Calculated properties

Q: What does r2SCAN meta-GGA give for ReCsCl₆ (R3̄m, #166) (at 3 GPa)?
A: The cell length a is 6.508 angstrom, the cell length c is 17.55 angstrom, the calculated density is 4.116 g/cm3, the mean nearest-neighbour distance is 2.468 angstrom, the smallest first-neighbour distance of chlorine is 2.303 angstrom and the longest Cl–X distance (X = first-shell neighbor) is 2.303 angstrom.